| crystal | system | theory | remark | segregation energy relative to the film midplane, with E_seg < 0 meaning segregation is favourable [eV per Mg] |
|---|---|---|---|---|
| free-standing (001) slab of monoclinic (P21/c) HfO₂ with 6 cation layers | 2×1 cell, bare, 1 Mg and 1 V_O per 53 Å² cell with Mg substituted for Hf, dopants in the outermost cation layer | LDA on r2SCAN+rVV10 geometries | the same calculation in r2SCAN+rVV10 missed its lab check | -2.473 |
| slab model of the orthorhombic Pca21 ZrO₂ (100) surface (free-standing, 6 cation layers) | polar axis along c, 1×2 supercell, clean surfaces, 1 Mg substituting for Zr in the outermost cation layer, 1 O vacancy, both per 51 Å² supercell | PBEsol on r2SCAN+rVV10 geometries | the same calculation in r2SCAN+rVV10 missed its lab check; the doped film is only metastable; the doped film is only metastable with the dopants in the middle; includes a rearrangement of a face with the dopants in the middle | -1.195 |